hydroxylated wurtzite ZnO(0001) surface with 5.6 OH per nm² in bridge sites, B atom (bonded to 3 F, and to O of the surface) of intact adsorbed BF3, adsorption density 0.92 nm⁻² by HSE06 ΔSCF on r²SCAN+rVV10 geometries (remark: its lab check passed, but had no case like this; the slab has an unscreened polarization field; the slab's own field lowers the top's lines by roughly 0.2 eV against the substrate's; a bond of the surface opens) → BE(B 1s) relative to E_vac of the surface prior to adsorption (single-line experimental calibration) 197.12 eV
gaseous GaBr3(thf), name: tribromo(tetrahydrofuran)gallium by G0W0@ωB97X-D3(BJ)//ωB97X-D3(BJ) (remark: not checked against measurements) → ionization energy of occupied level 8, counted from the highest, degenerate levels grouped 13.3 eV, ionization energy of occupied level 9, counted from the highest, degenerate levels grouped 13.4 eV, ionization energy of occupied level 10, counted from the highest, degenerate levels grouped 13.8 eV, ionization energy of occupied level 11, counted from the highest, degenerate levels grouped 15.0 eV, ionization energy of occupied level 12, counted from the highest, degenerate levels grouped 15.5 eV, ionization energy of occupied level 13, counted from the highest, degenerate levels grouped 16.2 eV
adsorbate-free Pd(111) surface, ordered monolayer of the amine C10H6F17N (R-NH2 → RNH2*, R = 1H,1H,2H,2H-perfluorodecyl), 1-molecule cell, 2.54 molecules/nm² by optB88-vdW on rev-vdW-DF2 geometries (remark: not checked against measurements; r2SCAN+rVV10's magnetism here may be an artefact; noisy by about 0.05 eV) → WF of the uncoated surface 5.58 eV
clean AlAs(001)-c(4×4)β, reaction P2(g) → P2* (adsorption of a growth species), 1.28 nm² cell by r²SCAN+rVV10 (remark: a bond of the slab itself opens) → shortest bond from the adsorbed P to the surface's As 2.34 Å